DFT results

compound  symmetry  case  theory  remark  result
Sn₄HfS₇Se₃  P3m1, no. 156  -  r2SCAN0  -  calculated bandgap 2.4 eV
SrBaSTe  R3m, no. 160  -  HSE06  -  calculated bandgap 2.4 eV
MgCd₃S₃Se  Amm2, no. 38  -  HSE06+BSE  -  optical transition energy (median) 5.383 eV
Al₄Cu₅Pt  P3m1, no. 156  under biaxial strain of -1.2% in the (0001) plane  EAM (force field)  -  energy relative to the unstrained structure 2.191 meV/atom; mean biaxial stress (tension positive) -2.114 GPa
Ba2IrPtO6  Fm-3m  -  LDA+U  -  D(E) averaged from about 0.2 eV below to about 0.2 eV above E_F 1.109 states/eV per atom
CdRbSbCl₆  P312, no. 149  -  BLYP  -  electron effective mass m* 1.24 m_0
Mo₂AgScO₈  P3̄m1, no. 164  -  r2SCAN  -  cell volume per atom 16 A^3/atom
Sn2S3Se  P-1  -2.4% biaxial strain in the (001) plane  rev-vdW-DF2  doubtful  electron effective mass m* 0.34 m_0
C₄Br₄S₃  P1̄, no. 2  under 3 GPa pressure  GLLB-SC  -  hole effective mass (harmonic mean over directions) 2.842 m_0
delafossite CuYO₂  R3̄m, no. 166  under biaxial strain of -1.2% in the (101̄0) plane  G0W0+BSE  -  ground-state direct-exciton binding energy 0.844 eV; lowest bright exciton energy 3.302 eV; RI at 589 nm (incl. excitons) 2.419
Ti₂Zr₄BSb₂  Amm2, no. 38  -  PBEsol  -  cell volume per atom 19 A^3/atom
Ga4NAs3  Cm  -  GFN1-xTB (tight binding)  -  cell volume per atom 21 A^3/atom